Relaxed structures from a DFT study of these cases:
- an N vacancy with added 2 H near the interface of Si3N4 on the polar faces of GaN
- an N vacancy near the interface of Si3N4 on the polar faces of GaN

They can include metastable forms and reference structures, such as a clean host or a free molecule. Learned potentials proposed many of the starting structures, and made any amorphous part.

A periodic cell (Ga75H23N145Si50, net moment 1 μB), relaxed in r2SCAN:
293
Lattice="11.4786 0 0 -0.4415 11.4701 0 -0.2932 -0.2245 23.9293" pbc="T T T"
H 7.185 10.313 0.039
N 10.183 1.219 0.463
N 0.05 6.608 0.545
N 9.195 4.386 0.691
N 1.701 0.424 0.827
N 7.009 1.955 0.784
N 3.867 2.703 0.828
N 0.784 3.548 0.839
N 6.143 4.973 0.76
N 3.071 5.77 0.848
N 2.177 8.849 0.823
N 10.55 9.624 0.777
N 4.32 11.088 0.788
N 8.313 7.346 0.923
N 5.274 8.073 0.886
N 7.421 10.399 1.017
Ga 8.75 2.489 1.266
Ga 10.145 7.828 1.345
Ga 9.242 10.959 1.318
Ga 0.42 1.666 1.373
Ga 5.712 3.163 1.411
Ga 10.966 4.859 1.422
Ga 4.761 6.258 1.411
Ga 1.797 7.02 1.363
Ga 0.85 10.176 1.38
Ga 6.542 0.276 1.471
Ga 3.381 0.897 1.455
Ga 2.605 4.079 1.456
Ga 7.859 5.554 1.457
Ga 3.925 9.331 1.49
Ga 7.008 8.605 1.56
N 0.358 1.74 3.337
N 8.795 2.507 3.27
N 10.968 4.831 3.336
N 1.693 7.089 3.341
N 10.106 7.846 3.304
N 9.219 10.937 3.291
N 6.533 0.202 3.411
N 3.474 0.951 3.401
N 5.657 3.263 3.364
N 2.574 4.004 3.397
N 7.875 5.552 3.374
N 4.815 6.32 3.376
N 3.909 9.366 3.405
N 0.814 10.124 3.352
N 7.001 8.614 3.46
Ga 1.681 0.45 3.983
Ga 10.088 1.237 3.985
Ga 7.014 2.003 3.965
Ga 3.902 2.739 4.022
Ga 0.803 3.513 3.989
Ga 9.21 4.272 3.981
Ga 6.104 5.036 4.014
Ga 3.025 5.811 3.975
Ga -0.053 6.603 4.009
Ga 8.351 7.337 4.013
Ga 2.119 8.862 4.01
Ga 10.528 9.646 3.967
Ga 7.458 10.427 4.005
Ga 5.229 8.085 4.052
Ga 4.34 11.158 4.052
N 10.079 1.235 5.946
N 6.997 2.001 5.929
N 0.796 3.527 5.942
N 9.202 4.29 5.93
N 3.013 5.822 5.938
N 10.514 9.656 5.926
N 1.675 0.468 5.954
N 3.892 2.757 5.974
N 6.106 5.049 5.955
N -0.078 6.594 5.956
N 8.33 7.353 5.954
N 5.218 8.105 5.984
N 2.118 8.883 5.958
N 7.445 10.421 5.955
N 4.332 11.168 5.997
Ga 6.554 0.22 6.58
Ga 3.432 0.977 6.602
Ga 0.363 1.75 6.6
Ga 8.754 2.509 6.574
Ga 5.667 3.264 6.577
Ga 2.559 4.045 6.578
Ga 10.963 4.803 6.585
Ga 7.873 5.567 6.565
Ga 4.773 6.313 6.591
Ga 1.697 7.096 6.585
Ga 10.087 7.888 6.593
Ga 6.994 8.634 6.572
Ga 3.881 9.374 6.596
Ga 0.792 10.157 6.597
Ga 9.206 10.924 6.601
N 6.535 0.215 8.546
N 8.736 2.527 8.526
N 5.654 3.271 8.532
N 2.546 4.058 8.538
N 10.961 4.814 8.542
N 7.856 5.59 8.509
N 4.767 6.313 8.542
N 1.689 7.108 8.531
N 10.078 7.923 8.545
N 6.975 8.645 8.519
N 3.869 9.364 8.541
N 3.421 0.987 8.575
N 0.359 1.763 8.574
N 0.786 10.161 8.569
N 9.195 10.935 8.567
Ga 3.876 2.801 9.144
Ga 9.176 4.323 9.132
Ga -0.087 6.624 9.129
Ga 8.31 7.376 9.13
Ga 5.218 8.099 9.137
Ga 4.312 11.147 9.113
Ga 1.648 0.459 9.217
Ga 10.059 1.261 9.176
Ga 6.977 2.004 9.159
Ga 0.806 3.546 9.224
Ga 6.106 5.052 9.158
Ga 2.994 5.833 9.189
Ga 2.102 8.88 9.203
Ga 7.428 10.413 9.173
Ga 10.518 9.693 9.271
N 10.033 1.297 11.115
N 6.966 1.988 11.133
N 3.865 2.811 11.108
N 9.152 4.365 11.067
N 6.103 5.027 11.124
N 2.987 5.845 11.142
N -0.11 6.664 11.052
N 8.306 7.405 11.055
N 5.226 8.076 11.083
N 4.263 11.105 11.074
N 1.651 0.448 11.227
N 0.801 3.572 11.228
N 2.101 8.863 11.166
N 7.406 10.42 11.152
N 10.518 9.768 11.311
Ga 3.434 0.994 11.524
Ga 10.916 4.899 11.648
Ga 6.463 0.185 11.655
Ga 8.737 2.593 11.714
Ga 5.645 3.251 11.718
Ga 7.837 5.656 11.736
Ga 4.77 6.297 11.74
Ga 10.05 7.93 11.747
Ga 6.972 8.619 11.725
Ga 3.886 9.291 11.714
Ga 0.313 1.763 11.829
Ga 1.626 7.074 11.786
Ga 9.113 11.05 11.831
Ga 2.571 4.1 11.895
Ga 0.874 10.122 12.003
H 3.733 1.321 13.213
H 0.179 1.592 13.367
N 6.065 0.105 13.525
N 8.821 2.975 13.594
N 10.714 5.217 13.581
N 6.942 8.357 13.642
N 8.015 5.817 13.665
N 4.995 6.166 13.666
N 1.337 7.123 13.703
N 9.946 7.847 13.655
N 3.986 8.716 13.709
N 8.998 0.104 13.828
N 5.467 3.065 13.799
N 2.954 4.317 13.771
H -0.09 4.551 13.993
N 1.47 9.82 13.964
H 6.445 3.112 14.104
Si 9.074 4.604 14.109
H 4.14 9.657 14.091
Si 4.94 1.264 14.152
Si 8.353 7.454 14.197
Si 5.437 7.707 14.247
Si 4.569 4.657 14.332
Si -0.271 6.845 14.263
H 0.426 2.691 14.44
Si 2.308 8.335 14.438
H 9.215 11.003 14.397
Si 6.953 11.244 14.538
Si 8.835 1.742 14.759
N 0.525 3.458 15.114
Si 2.143 3.967 15.221
Si 0.787 10.572 15.271
N 4.091 0.424 15.411
N 1.279 0.813 15.484
N 7.338 1.31 15.49
H 4.035 11.008 15.7
N 3.257 2.721 15.785
N 9.195 4.355 15.776
N 10.576 10.562 15.768
N 10.071 1.871 15.947
N 8.433 7.833 15.92
N -0.377 6.791 16.027
N 5.602 7.956 15.962
N 7.032 10.373 15.98
N 4.777 4.704 16.068
N 2.756 8.058 16.096
Si 2.749 1.199 16.196
Si 10.619 3.488 16.174
Si 11.23 0.741 16.339
H 9.061 5.149 16.389
N 2.007 5.261 16.406
Si 7.067 8.741 16.477
Si 6.8 0.363 16.859
Si 4.508 3.178 16.891
Si 9.811 7.583 16.927
N 1.298 10.042 16.924
Si 4.258 7.993 17.01
H 5.039 11.247 17.106
Si 3.53 5.302 17.191
Si 0.539 5.751 17.159
Si -0.359 10.169 17.371
N 5.754 2.131 17.602
H 6.559 2.77 17.622
N -0.371 4.197 17.618
Si 2.434 9.025 17.633
H 6.847 6.072 17.834
N 2.603 1.312 17.888
N 10.356 8.873 18.03
N -0.174 0.29 18.052
N 9.433 6.415 18.108
N 4.119 6.604 18.08
N 3.56 3.891 18.152
N 7.108 8.883 18.19
H 2.214 0.511 18.364
N 7.434 0.416 18.481
N 0.651 6.714 18.604
Si 7.96 5.978 18.796
H 8.772 2.063 18.87
Si 2.699 2.67 18.932
Si 7.558 10.372 19.036
Si 10.103 3.856 19.069
N 9.717 2.189 19.22
Si 6.06 1.214 19.255
N 8.371 4.399 19.323
Si 10.608 6.476 19.383
N 2.057 8.801 19.402
Si 10.426 0.658 19.518
Si 6.555 8.138 19.712
N 9.13 10.597 19.685
Si 4.307 6.261 19.81
Si 10.227 9.241 19.758
N 5.086 -0.113 19.925
N 1.338 2.984 19.966
Si 1.626 7.215 19.999
N 3.849 2.252 20.109
N 10.969 4.946 20.085
N 5.455 4.897 20.151
N 7.538 6.859 20.24
N 4.932 7.931 20.229
N 2.61 5.813 20.277
N 6.418 2.506 20.351
N 9.967 7.709 20.37
N 6.719 9.735 20.384
N 2.209 0.278 20.488
Si 7.14 4.061 20.456
Si 1.16 4.605 20.625
Si 1.766 10.025 20.643
Si 4.902 3.364 20.734
Si 3.851 0.69 20.778
Si 4.855 9.703 20.842
N 0.044 9.832 20.768
Si 1.2 1.558 21.075
N 11.072 0.898 21.203
H -0.328 10.661 21.251
Si 8.738 7.326 21.499
N 0.764 7.309 21.613
H 0.26 8.197 21.599
N 3.214 9.871 21.682
Si 7.329 10.054 21.985
N 8.415 0.253 22.183
N 7.385 4.298 22.181
N 0.808 4.784 22.327
N 4.539 3.627 22.393
N 9.578 5.975 22.371
N 8.254 8.69 22.363
N 5.583 10.117 22.442
N 4.148 0.922 22.452
Si 9.855 1.231 22.547
N 1.732 2.275 22.544
N 10.149 3.003 22.532
H 7.632 0.771 22.606
H 5.511 6.104 22.55
Si -0.131 6.19 22.671
Si 8.995 4.362 22.854
Si 5.802 4.711 22.948
Si 3.474 2.384 23.04
Si 4.105 10.82 22.981
Si 0.414 3.313 23.052
H 1.94 8.616 23.731
H 10.184 9.381 23.685
H 7.964 7.291 23.843
H 5.02 7.903 23.796

A periodic cell (Ga75H23N145Si50, charge +2, net moment 1 μB), relaxed in r2SCAN:
293
Lattice="11.4786 0 0 -0.4415 11.4701 0 -0.2932 -0.2245 23.9293" pbc="T T T"
H 7.213 10.292 0.03
N 10.178 1.214 0.45
N 0.035 6.601 0.552
N 9.191 4.387 0.684
N 1.699 0.418 0.809
N 7 1.947 0.771
N 3.857 2.703 0.84
N 0.774 3.546 0.839
N 6.137 4.967 0.775
N 3.061 5.763 0.83
N 2.171 8.841 0.835
N 10.547 9.618 0.783
N 4.312 11.077 0.797
N 8.308 7.34 0.918
N 5.267 8.064 0.893
N 7.423 10.388 1.011
Ga 8.738 2.479 1.275
Ga 9.241 10.951 1.332
Ga 0.418 1.655 1.377
Ga 5.709 3.151 1.429
Ga 10.955 4.846 1.443
Ga 4.745 6.252 1.429
Ga 1.794 7.013 1.38
Ga 10.134 7.83 1.366
Ga 0.847 10.173 1.391
Ga 6.548 0.267 1.478
Ga 3.37 0.891 1.471
Ga 2.597 4.081 1.474
Ga 7.855 5.55 1.473
Ga 3.918 9.318 1.506
Ga 7 8.597 1.567
N 0.356 1.729 3.336
N 8.79 2.497 3.27
N 10.964 4.818 3.348
N 1.689 7.076 3.349
N 10.102 7.836 3.313
N 9.216 10.927 3.296
N 6.531 0.191 3.411
N 3.469 0.94 3.406
N 5.654 3.25 3.372
N 2.569 3.996 3.405
N 7.872 5.541 3.381
N 4.806 6.307 3.384
N 3.906 9.355 3.415
N 0.812 10.116 3.356
N 6.998 8.602 3.463
Ga 1.677 0.439 3.997
Ga 10.087 1.227 3.99
Ga 7.011 1.99 3.977
Ga 3.897 2.728 4.032
Ga 0.801 3.499 4.003
Ga 9.205 4.26 3.993
Ga 6.098 5.024 4.024
Ga 3.019 5.799 3.997
Ga -0.057 6.591 4.022
Ga 8.347 7.327 4.025
Ga 2.115 8.851 4.021
Ga 10.527 9.637 3.978
Ga 7.455 10.415 4.013
Ga 5.225 8.073 4.061
Ga 4.338 11.148 4.06
N 10.081 1.221 5.948
N 6.996 1.986 5.936
N 9.202 4.274 5.938
N 10.516 9.641 5.934
N 1.675 0.452 5.962
N 3.889 2.741 5.979
N 0.797 3.51 5.953
N 6.103 5.033 5.961
N 3.009 5.803 5.953
N -0.079 6.578 5.965
N 8.33 7.339 5.96
N 5.215 8.09 5.99
N 2.117 8.867 5.965
N 7.444 10.407 5.96
N 4.33 11.154 6.001
Ga 6.551 0.204 6.587
Ga 3.432 0.963 6.61
Ga 0.363 1.732 6.611
Ga 8.755 2.492 6.579
Ga 5.662 3.247 6.584
Ga 2.561 4.023 6.595
Ga 10.965 4.787 6.592
Ga 7.871 5.551 6.567
Ga 4.771 6.298 6.599
Ga 1.696 7.082 6.594
Ga 10.088 7.873 6.599
Ga 6.991 8.618 6.574
Ga 3.879 9.361 6.601
Ga 0.794 10.142 6.608
Ga 9.206 10.91 6.601
N 8.743 2.506 8.53
N 5.648 3.248 8.538
N 7.858 5.57 8.508
N 4.767 6.295 8.549
N 1.692 7.089 8.541
N 6.973 8.625 8.521
N 3.868 9.35 8.547
N 6.533 0.197 8.552
N 3.422 0.968 8.578
N 0.365 1.738 8.585
N 2.553 4.027 8.558
N 10.968 4.795 8.551
N 10.081 7.903 8.553
N 0.794 10.144 8.583
N 9.199 10.916 8.564
Ga 9.18 4.304 9.125
Ga 6.106 5.029 9.149
Ga -0.081 6.605 9.134
Ga 8.309 7.357 9.122
Ga 5.214 8.085 9.136
Ga 4.306 11.133 9.123
Ga 1.662 0.442 9.234
Ga 10.065 1.238 9.178
Ga 6.98 1.989 9.152
Ga 3.879 2.764 9.173
Ga 0.809 3.52 9.23
Ga 2.994 5.807 9.19
Ga 2.107 8.859 9.21
Ga 7.431 10.394 9.16
Ga 10.521 9.676 9.264
N 8.304 7.386 11.05
N 10.044 1.266 11.124
N 6.977 1.977 11.121
N 9.16 4.347 11.062
N 6.107 5.003 11.111
N 2.985 5.809 11.146
N -0.098 6.644 11.066
N 5.214 8.06 11.088
N 7.416 10.396 11.135
N 4.259 11.089 11.084
N 3.873 2.763 11.155
N 0.801 3.538 11.244
N 2.109 8.835 11.184
N 1.665 0.426 11.255
N 10.523 9.744 11.309
Ga 6.474 0.171 11.62
Ga 3.446 0.959 11.633
Ga 10.922 4.874 11.633
Ga 8.745 2.569 11.692
Ga 5.658 3.23 11.728
Ga 7.836 5.632 11.712
Ga 4.771 6.269 11.708
Ga 10.048 7.91 11.724
Ga 6.964 8.605 11.7
Ga 3.891 9.285 11.726
Ga 0.317 1.729 11.841
Ga 1.643 7.045 11.793
Ga 9.115 11.017 11.822
Ga 2.575 4.062 11.894
Ga 0.875 10.099 11.985
H 0.196 1.534 13.393
N 6.116 0.061 13.465
H 3.818 1.175 13.473
N 8.867 2.946 13.571
N 10.728 5.202 13.584
N 8.02 5.793 13.649
N 4.985 6.132 13.628
N 9.941 7.833 13.642
N 6.925 8.337 13.621
N 1.365 7.08 13.741
N 9.015 0.043 13.849
N 5.527 3.093 13.813
N 2.959 4.259 13.776
N 3.987 8.686 13.769
H -0.064 4.544 13.972
N 1.493 9.761 13.994
H 6.51 3.214 14.079
Si 9.08 4.577 14.081
Si -0.273 6.835 14.225
Si 8.334 7.437 14.154
Si 5.435 7.652 14.22
H 4.168 9.62 14.167
Si 5.157 1.25 14.272
Si 4.57 4.637 14.311
H 0.408 2.669 14.382
H 9.279 10.99 14.42
Si 2.327 8.307 14.451
Si 6.958 11.183 14.504
Si 8.858 1.694 14.717
N 0.542 3.378 15.118
Si 2.163 3.876 15.212
Si 0.798 10.465 15.308
N 7.318 1.328 15.388
N 1.556 0.65 15.586
N 10.566 10.679 15.665
N 4.715 0.52 15.835
N 3.3 2.679 15.812
N 9.185 4.329 15.756
N 10.12 1.837 15.898
N 5.575 7.826 15.938
N 8.369 7.872 15.871
N -0.402 6.812 16.007
N 6.734 10.38 15.968
Si 10.6 3.452 16.131
N 4.741 4.762 16.062
N 2.719 7.993 16.221
Si -0.079 0.814 16.27
Si 3.063 1.096 16.272
H 9.041 5.122 16.364
N 1.973 5.211 16.379
Si 6.963 8.749 16.433
Si 6.444 0.525 16.659
Si 4.522 3.245 16.872
Si 9.72 7.59 16.863
Si 4.271 7.964 16.999
N 1.027 9.752 16.956
Si 0.486 5.684 17.051
Si 3.481 5.313 17.179
Si -0.583 10.221 17.29
N 5.766 2.19 17.568
N -0.38 4.201 17.571
Si 1.646 8.354 17.572
H 6.604 2.778 17.652
H 6.877 6.044 17.823
H 4.4 9.206 17.794
N 2.701 1.259 17.937
N -0.167 0.338 17.999
N 10.132 8.919 17.956
N 9.451 6.424 18.077
N 4.01 6.633 18.11
N 3.558 3.911 18.157
N 7.064 8.851 18.153
N 7.114 0.316 18.292
H 2.257 0.469 18.381
N 0.75 6.949 18.43
Si 7.977 6.004 18.804
Si 2.73 2.654 18.925
Si 7.436 10.393 18.915
Si 10.125 3.923 19.032
Si 5.971 1.238 19.243
N 9.72 2.257 19.173
H 8.717 2.222 19.321
Si 10.637 6.601 19.309
Si 10.408 0.709 19.448
N 8.423 4.457 19.381
N 2.225 8.722 19.407
H 3.26 8.662 19.439
N 9.03 10.689 19.571
Si 6.537 8.158 19.688
Si 10.106 9.303 19.676
Si 4.334 6.235 19.809
N 5.037 -0.11 19.945
N -0.368 5.086 19.935
N 1.354 2.981 19.951
N 3.905 2.251 20.092
N 5.47 4.899 20.14
N 7.535 6.896 20.226
Si 1.658 7.166 20.183
N 4.904 7.936 20.213
N 6.456 2.516 20.324
N 2.614 5.78 20.318
N 9.97 7.764 20.335
N 6.688 9.766 20.344
N 2.2 0.307 20.52
Si 7.16 4.083 20.472
N 0.045 9.857 20.543
Si 1.18 4.584 20.633
Si 1.756 10.081 20.647
Si 3.837 0.711 20.812
Si 4.932 3.367 20.753
Si 4.878 9.758 20.857
H -0.31 10.713 21.027
Si 1.169 1.574 21.077
N 11.051 0.879 21.16
Si 8.741 7.351 21.48
H 0.227 8.231 21.602
N 0.747 7.354 21.664
N 3.195 9.861 21.663
Si 7.329 10.093 21.951
N 8.394 0.283 22.157
N 7.375 4.311 22.187
N 0.768 4.79 22.306
N 9.576 5.982 22.326
N 8.274 8.739 22.305
N 4.54 3.626 22.395
N 5.578 10.14 22.435
N 4.135 0.926 22.472
N 1.72 2.295 22.532
N 10.144 3.006 22.501
H 7.621 0.789 22.614
Si 9.846 1.226 22.551
H 5.497 6.098 22.552
Si -0.165 6.186 22.71
Si 8.986 4.361 22.858
Si 5.795 4.713 22.977
Si 4.098 10.825 23.007
Si 3.463 2.391 23.063
Si 0.399 3.317 23.061
H 1.937 8.61 23.744
H 10.179 9.38 23.692
H 7.956 7.262 23.838
H 5.007 7.886 23.803

A periodic cell (Ga75H23N145Si50, charge +3), relaxed in r2SCAN:
293
Lattice="11.4786 0 0 -0.4415 11.4701 0 -0.2932 -0.2245 23.9293" pbc="T T T"
H 7.196 10.339 0.035
N 10.186 1.23 0.462
N 9.182 4.391 0.705
N 0.005 6.565 0.673
N 1.71 0.427 0.821
N 7.009 1.96 0.789
N 6.134 4.987 0.772
N 3.051 5.784 0.845
N 10.554 9.618 0.8
N 4.344 11.109 0.839
N 3.868 2.731 0.855
N 0.774 3.556 0.863
N 8.309 7.354 0.922
N 5.265 8.084 0.9
N 2.174 8.851 0.881
N 7.436 10.405 1.015
Ga 8.744 2.49 1.281
Ga 9.251 10.961 1.331
Ga 0.429 1.663 1.383
Ga 5.719 3.171 1.432
Ga 4.743 6.269 1.427
Ga 1.79 7.025 1.425
Ga 10.124 7.84 1.405
Ga 0.85 10.185 1.407
Ga 6.567 0.284 1.506
Ga 3.383 0.911 1.475
Ga 2.598 4.096 1.485
Ga 10.939 4.826 1.49
Ga 7.849 5.564 1.477
Ga 3.925 9.343 1.519
Ga 7.003 8.615 1.561
N 0.362 1.735 3.344
N 8.797 2.503 3.28
N 10.1 7.844 3.342
N 9.223 10.936 3.3
N 6.542 0.201 3.433
N 3.474 0.952 3.414
N 5.662 3.26 3.377
N 2.572 4.005 3.417
N 10.962 4.815 3.386
N 7.874 5.549 3.387
N 4.808 6.316 3.386
N 1.69 7.084 3.383
N 3.91 9.367 3.428
N 0.814 10.126 3.371
N 7.003 8.611 3.461
Ga 1.684 0.449 4
Ga 10.093 1.234 3.995
Ga 7.017 2.001 3.983
Ga 3.904 2.738 4.032
Ga 0.807 3.501 4.014
Ga 9.2 4.263 4.005
Ga 6.1 5.034 4.023
Ga 3.025 5.805 4.005
Ga -0.058 6.595 4.037
Ga 8.342 7.333 4.03
Ga 2.12 8.864 4.029
Ga 10.53 9.649 3.985
Ga 7.462 10.421 4.014
Ga 5.23 8.083 4.058
Ga 4.344 11.16 4.063
N 7.001 1.992 5.942
N 9.2 4.277 5.946
N 10.517 9.648 5.937
N 1.679 0.459 5.964
N 10.084 1.226 5.954
N 3.895 2.746 5.98
N 0.8 3.51 5.961
N 6.107 5.036 5.96
N 3.013 5.805 5.958
N -0.08 6.581 5.977
N 8.329 7.342 5.963
N 5.22 8.094 5.987
N 2.119 8.874 5.972
N 7.449 10.412 5.96
N 4.335 11.162 6.004
Ga 6.557 0.21 6.583
Ga 3.437 0.968 6.605
Ga 0.367 1.734 6.613
Ga 8.758 2.495 6.584
Ga 5.667 3.251 6.583
Ga 2.565 4.024 6.591
Ga 10.965 4.785 6.589
Ga 7.871 5.554 6.568
Ga 4.778 6.301 6.59
Ga 1.698 7.084 6.587
Ga 10.085 7.88 6.594
Ga 6.994 8.624 6.568
Ga 3.886 9.367 6.592
Ga 0.796 10.15 6.601
Ga 9.208 10.915 6.601
N 6.54 0.199 8.548
N 8.747 2.504 8.534
N 5.654 3.247 8.537
N 10.967 4.786 8.545
N 7.861 5.568 8.508
N 4.774 6.292 8.536
N 1.692 7.086 8.532
N 10.077 7.908 8.544
N 6.978 8.629 8.511
N 3.877 9.352 8.535
N 3.427 0.97 8.571
N 0.368 1.735 8.588
N 2.556 4.021 8.551
N 0.793 10.149 8.572
N 9.2 10.919 8.562
Ga 9.181 4.303 9.126
Ga 6.109 5.028 9.147
Ga -0.09 6.601 9.104
Ga 8.305 7.357 9.112
Ga 5.221 8.081 9.115
Ga 4.313 11.137 9.106
Ga 1.67 0.442 9.225
Ga 10.067 1.237 9.178
Ga 6.985 1.989 9.154
Ga 3.885 2.764 9.165
Ga 0.812 3.518 9.223
Ga 3.003 5.802 9.164
Ga 2.111 8.864 9.175
Ga 7.434 10.393 9.156
Ga 10.522 9.68 9.25
N -0.122 6.636 11.027
N 8.294 7.382 11.038
N 10.048 1.261 11.123
N 6.981 1.974 11.122
N 3.879 2.759 11.145
N 9.16 4.343 11.065
N 6.106 4.998 11.108
N 2.993 5.798 11.114
N 5.223 8.052 11.058
N 2.114 8.842 11.135
N 7.418 10.39 11.128
N 4.268 11.094 11.065
N 1.681 0.424 11.24
N 0.801 3.532 11.238
N 10.524 9.745 11.289
Ga 6.482 0.168 11.62
Ga 3.46 0.959 11.611
Ga 10.924 4.869 11.622
Ga 8.75 2.565 11.696
Ga 5.662 3.227 11.73
Ga 7.834 5.63 11.71
Ga 4.771 6.269 11.698
Ga 1.635 7.04 11.686
Ga 10.034 7.913 11.691
Ga 6.959 8.601 11.697
Ga 3.902 9.285 11.667
Ga 0.324 1.718 11.832
Ga 9.114 11.012 11.819
Ga 2.579 4.06 11.878
Ga 0.879 10.095 11.956
H 3.831 1.159 13.448
H 0.221 1.47 13.377
N 6.114 0.042 13.457
N 8.888 2.939 13.576
N 10.735 5.213 13.582
N 8.02 5.79 13.647
N 4.966 6.139 13.62
N 1.348 7.088 13.598
N 9.92 7.844 13.613
N 6.916 8.334 13.621
N 4.003 8.715 13.666
N 9.013 0.021 13.839
N 5.528 3.087 13.803
N 2.962 4.229 13.753
N 1.47 9.763 13.909
H -0.053 4.557 13.975
H 6.507 3.208 14.081
Si 9.086 4.578 14.076
Si -0.263 6.864 14.125
H 4.166 9.645 14.081
Si 8.323 7.439 14.155
Si 5.413 7.666 14.213
Si 5.169 1.238 14.275
H 0.384 2.618 14.345
Si 4.563 4.635 14.302
Si 2.35 8.296 14.274
H 9.274 10.972 14.419
Si 6.953 11.163 14.502
Si 8.856 1.67 14.709
N 0.53 3.327 15.078
Si 2.162 3.808 15.176
Si 0.792 10.429 15.266
N 7.307 1.321 15.372
N 1.568 0.598 15.607
N 9.228 4.341 15.744
N 10.565 10.647 15.677
N 4.722 0.497 15.829
N 3.301 2.64 15.806
N 10.11 1.783 15.902
N 5.489 7.882 15.934
N 8.355 7.871 15.88
N 4.729 4.746 16.049
N -0.244 6.966 15.963
N 2.659 7.829 15.956
N 6.743 10.382 15.977
Si 10.594 3.391 16.106
Si -0.075 0.77 16.285
Si 3.074 1.06 16.287
N 1.962 5.117 16.337
H 9.061 5.096 16.395
Si 6.915 8.746 16.448
Si 6.451 0.521 16.669
Si 1.158 7.915 16.849
Si 4.514 3.233 16.868
Si 9.7 7.641 16.9
Si 4.102 7.979 16.938
N 1.031 9.585 16.85
Si 0.5 5.514 17.075
Si 3.465 5.301 17.16
Si -0.519 10.18 17.304
N 5.76 2.181 17.563
N 11.089 4.1 17.562
H 6.594 2.773 17.658
H 4.104 9.237 17.721
H 6.927 6.061 17.84
N -0.107 0.298 18.02
N 2.722 1.243 17.953
N 9.512 6.405 18.039
N 10.173 8.918 18.02
N 3.948 6.645 18.074
N 3.552 3.91 18.156
N 0.77 6.821 18.209
N 7.048 8.86 18.159
N 7.107 0.317 18.31
H 2.344 0.439 18.436
Si 8.044 6.02 18.803
Si 2.75 2.646 18.938
Si 7.453 10.397 18.929
Si 10.132 3.904 19.058
N 9.732 2.234 19.168
Si 10.803 6.609 19.212
Si 5.948 1.243 19.265
H 8.731 2.188 19.329
H 2.826 8.682 19.281
N 8.45 4.463 19.387
Si 10.436 0.694 19.464
N 9.059 10.678 19.593
Si 6.562 8.165 19.705
Si 4.327 6.291 19.773
Si 10.181 9.309 19.8
N -0.328 5.079 19.905
N 2.017 8.693 19.895
N 5.037 -0.127 19.987
N 1.407 3.012 19.99
N 3.956 2.232 20.074
N 5.466 4.932 20.118
N 7.625 6.936 20.213
N 4.928 7.941 20.229
N 6.467 2.54 20.321
N 10.144 7.703 20.333
N 6.708 9.77 20.36
Si 7.169 4.103 20.464
N 2.631 5.864 20.48
N 2.205 0.319 20.582
Si 4.939 3.396 20.743
Si 1.182 4.631 20.653
Si 3.852 0.713 20.853
Si 1.893 7.32 20.855
Si 4.885 9.757 20.896
N -0.033 9.901 20.881
Si 1.706 10.11 20.881
Si 1.186 1.607 21.108
N 11.055 0.95 21.18
H -0.408 10.769 21.293
Si 8.847 7.358 21.453
N 3.222 9.915 21.838
H 0.236 8.317 21.941
Si 7.385 10.103 21.945
N 0.752 7.436 22.087
N 8.419 0.304 22.159
N 7.378 4.335 22.186
N 8.397 8.776 22.25
N 0.754 4.821 22.336
N 4.536 3.666 22.385
N 9.588 5.991 22.379
N 4.182 0.973 22.503
N 10.144 3.034 22.528
N 5.636 10.154 22.464
H 7.633 0.796 22.605
Si 9.85 1.262 22.555
N 1.732 2.324 22.566
H 5.507 6.135 22.556
Si 8.98 4.374 22.876
Si -0.194 6.172 22.854
Si 5.796 4.745 22.969
Si 3.481 2.426 23.076
Si 0.405 3.34 23.083
Si 4.161 10.87 23.052
H 10.173 9.37 23.709
H 7.982 7.255 23.839
H 5.004 7.912 23.811
H 1.932 8.611 23.792
